Computed values

compound; system; method; remark; result
the aqueous cleavage of the Si-O bond of Si(NHSiH3)2(OH)-OSiH3 (a cluster model of silicon oxynitride) by HF; 3 further explicit waters, etchant at 1 mol/L, associative path; ωB97M-V/SMD//B3LYP-D4; "this method missed its lab check; the change with temperature is unreliable"; "overall free-energy barrier ΔG‡ (80 °C, largest climb from the reactants or any earlier minimum) 64.0 kJ/mol; decadic logarithm of the Eyring–Polanyi rate per bond in s⁻¹ at 80 °C with etchant at 1 mol dm⁻³ 3.4"
HF attack with Si–N bond breaking at the Si(NH2)2-NH site of a Si(NH2)2NH(SiH2NH)2 ring cluster representing silicon nitride in aqueous medium; with 3 extra explicit water molecules and 1 M etchant, via an associative route; ωB97M-V/SMD//B3LYP-D4; "this method missed its lab check; the change with temperature is unreliable; probably overstates the barrier, as another protonated group would leave first; ωB97M-V's Si-N barriers are far below those from measured etch rates"; "overall free-energy barrier ΔG‡ (80 °C, largest climb from the reactants or any earlier minimum) 45.6 kJ/mol; decadic logarithm of the Eyring–Polanyi rate per bond in s⁻¹ at 80 °C with etchant at 1 mol dm⁻³ 6.1"
Si–H oxidation in Si(GeH3)3–H (SiGe model cluster) by HO2⁻(aq); 3 additional explicit water molecules, 1 M etchant, stepwise oxidation; ωB97M-V/SMD//B3LYP-D4; "this method missed its lab check; the change with temperature is unreliable; probably too high, as this functional overestimates saddles with a long O-O bond"; "overall free-energy barrier ΔG‡ (80 °C, largest climb from the reactants or any earlier minimum) 103.8 kJ/mol; decadic logarithm of the Eyring–Polanyi rate per bond in s⁻¹ at 80 °C with etchant at 1 mol dm⁻³ -2.5"
wet-etch step in which aqueous H2O2 breaks the Ge-O bond of the GeO2 cluster model GeF3-OGe(OH)3 while keeping its own O-O bond; with 3 extra explicit water molecules and 1 M etchant, via an associative route; ωB97M-V/SMD//B3LYP-D4; "this method missed its lab check; the change with temperature is unreliable"; "overall free-energy barrier ΔG‡ (80 °C, largest climb from the reactants or any earlier minimum) 44.7 kJ/mol; decadic logarithm of the Eyring–Polanyi rate per bond in s⁻¹ at 80 °C with etchant at 1 mol dm⁻³ 6.3"
aqueous cleavage of the Si-O bond of Si(OSi(OH)3)2F-OSi(OH)3 (a cluster model of SiO2) by water; microsolvated by 3 additional waters, in pure water, associative channel; ωB97M-V/SMD//B3LYP-D4; "this method missed its lab check; the change with temperature is unreliable"; "overall free-energy barrier ΔG‡ (80 °C, largest climb from the reactants or any earlier minimum) 67.4 kJ/mol; lg(k/s⁻¹) per bond from Eyring theory in pure H2O at 80 °C 2.9; overall free-energy barrier ΔG‡ (160 °C, largest climb from the reactants or any earlier minimum) 84.1 kJ/mol; lg(k/s⁻¹) per bond from Eyring theory in pure H2O at 160 °C 2.8"
the aqueous cleavage of the Hf-O bond of Hf(OH)3-OAl(OH)2(H2O) (a cluster model of doped or mixed HfO2) by water; 3 further explicit waters, in pure water, hydrolysis; ωB97M-V/SMD//B3LYP-D4; "this method missed its lab check; the change with temperature is unreliable; the metal has fewer neighbors than in many solids, so may react far more easily than its film; the metal may hold too few waters; ωB97M-V's barriers on metals are below measured ones; forms with a further bridge, which can be much lower, were left out"; "overall free-energy barrier ΔG‡ (80 °C, largest climb from the reactants or any earlier minimum) 66.2 kJ/mol; lg(k/s⁻¹) per bond from Eyring theory in pure H2O at 80 °C 3.1; overall free-energy barrier ΔG‡ (160 °C, largest climb from the reactants or any earlier minimum) 69.0 kJ/mol; lg(k/s⁻¹) per bond from Eyring theory in pure H2O at 160 °C 4.6"
the aqueous cleavage of the Si-O bond of Si(OH)2F-OSi(OH)3 (a cluster model of SiO2) by water (helped by NH4⁺); 3 further explicit waters, etchant at 1 mol/L, associative path; ωB97M-V/SMD//B3LYP-D4; "this method missed its lab check; the change with temperature is unreliable"; "overall free-energy barrier ΔG‡ (80 °C, largest climb from the reactants or any earlier minimum) 74.5 kJ/mol; decadic logarithm of the Eyring–Polanyi rate per bond in s⁻¹ at 80 °C with etchant at 1 mol dm⁻³ 1.9"
breaking of the Si-N bond by F⁻(aq) in silicon nitride modeled as the cluster Si(OH)3-N(SiH3)2; with 3 extra explicit water molecules and 1 M etchant, via an associative route; ωB97M-V/SMD//B3LYP-D4; "this method missed its lab check; the change with temperature is unreliable; ωB97M-V's Si-N barriers are far below those from measured etch rates"; "overall free-energy barrier ΔG‡ (80 °C, largest climb from the reactants or any earlier minimum) 93.5 kJ/mol; decadic logarithm of the Eyring–Polanyi rate per bond in s⁻¹ at 80 °C with etchant at 1 mol dm⁻³ -1.0"
wet-etch step in which HF in water breaks the Si-C bond of the SiC or SiCO model cluster Si(OH)3-CH2SiH3; dissociative mechanism, 4 additional explicit waters, etchant concentration 1 mol/L; ωB97M-V/SMD//B3LYP-D4; "this method missed its lab check; the change with temperature is unreliable"; "overall free-energy barrier ΔG‡ (80 °C, largest climb from the reactants or any earlier minimum) 170.4 kJ/mol; decadic logarithm of the Eyring–Polanyi rate per bond in s⁻¹ at 80 °C with etchant at 1 mol dm⁻³ -12.3"
aqueous cleavage of the Si-N bond of Si(NH2)3-N(SiH3)2 (a cluster model of silicon nitride) by water (helped by NH4⁺); with 3 extra explicit water molecules and 1 M etchant, via an associative route; ωB97M-V/SMD//B3LYP-D4; "this method missed its lab check; the change with temperature is unreliable; probably overstates the barrier, as another protonated group would leave first; another path, with a much lower barrier, may be taken instead; ωB97M-V's Si-N barriers are far below those from measured etch rates"; "overall free-energy barrier ΔG‡ (80 °C, largest climb from the reactants or any earlier minimum) 82.9 kJ/mol; decadic logarithm of the Eyring–Polanyi rate per bond in s⁻¹ at 80 °C with etchant at 1 mol dm⁻³ 0.6"
aqueous cleavage of the Ge-Ge bond of Ge(GeH3)(OH)2-GeH3 (a cluster model of germanium) by water (helped by ethylenediamine); with 3 extra explicit water molecules and 1 M etchant, via an associative route; ωB97M-V/SMD//B3LYP-D4; "this method missed its lab check; the change with temperature is unreliable; ωB97M-V's barriers for Ge and SiGe are far above those from measured etch rates"; "overall free-energy barrier ΔG‡ (80 °C, largest climb from the reactants or any earlier minimum) 104.4 kJ/mol; decadic logarithm of the Eyring–Polanyi rate per bond in s⁻¹ at 80 °C with etchant at 1 mol dm⁻³ -2.6"
aqueous cleavage of the Si-N bond of Si(NH2)2F-NHSiH3 (a cluster model of silicon nitride) by acetic acid; with 3 extra explicit water molecules and 1 M etchant, via an associative route; ωB97M-V/SMD//B3LYP-D4; "this method missed its lab check; the change with temperature is unreliable; probably overstates the barrier, as another protonated group would leave first; ωB97M-V's Si-N barriers are far below those from measured etch rates"; "overall free-energy barrier ΔG‡ (80 °C, largest climb from the reactants or any earlier minimum) 45.6 kJ/mol; decadic logarithm of the Eyring–Polanyi rate per bond in s⁻¹ at 80 °C with etchant at 1 mol dm⁻³ 6.1"
aqueous-phase attack of the OH⁻ ion that cleaves the Si–N bond of Si(NH2)2F-NHSiH3 (a cluster representing silicon nitride); with 4 extra explicit water molecules and 1 M etchant, via an associative route; ωB97M-V/SMD//B3LYP-D4; "this method missed its lab check; the change with temperature is unreliable; ωB97M-V's Si-N barriers are far below those from measured etch rates"; "overall free-energy barrier ΔG‡ (80 °C, largest climb from the reactants or any earlier minimum) 63.2 kJ/mol; decadic logarithm of the Eyring–Polanyi rate per bond in s⁻¹ at 80 °C with etchant at 1 mol dm⁻³ 3.5"
Si-H cleavage by OH⁻(aq) in SiH(SiH3)2-H (cluster model for Si); 1 further explicit water, etchant at 1 mol/L, associative path; ωB97M-V/SMD//B3LYP-D4; "this method missed its lab check; the change with temperature is unreliable; with so few waters the separated reactants lie too high, so the etchant seems too reactive"; "overall free-energy barrier ΔG‡ (80 °C, largest climb from the reactants or any earlier minimum) 48.9 kJ/mol; decadic logarithm of the Eyring–Polanyi rate per bond in s⁻¹ at 80 °C with etchant at 1 mol dm⁻³ 5.6"
cleavage by F⁻ in water of the Si–N bond of a corner SiH-NH unit in the silicon nitride cage cluster Si4(NH)6 with its remaining corners capped by H; with 3 extra explicit water molecules and 1 M etchant, via an associative route; ωB97M-V/SMD//B3LYP-D4; "this method missed its lab check; the change with temperature is unreliable; ωB97M-V's Si-N barriers are far below those from measured etch rates"; "overall free-energy barrier ΔG‡ (80 °C, largest climb from the reactants or any earlier minimum) 65.0 kJ/mol; decadic logarithm of the Eyring–Polanyi rate per bond in s⁻¹ at 80 °C with etchant at 1 mol dm⁻³ 3.3"
aqueous cleavage of the Si-O bond of Si(OH)-O at a corner of the prism Si6O9, on the edge between its two triangles, whose other corners bear H (a cluster model of SiO2) by HF2⁻; with 3 extra explicit water molecules and 1 M etchant, via an associative route; ωB97M-V/SMD//B3LYP-D4; "this method missed its lab check; the change with temperature is unreliable"; "overall free-energy barrier ΔG‡ (80 °C, largest climb from the reactants or any earlier minimum) 64.6 kJ/mol; decadic logarithm of the Eyring–Polanyi rate per bond in s⁻¹ at 80 °C with etchant at 1 mol dm⁻³ 3.3"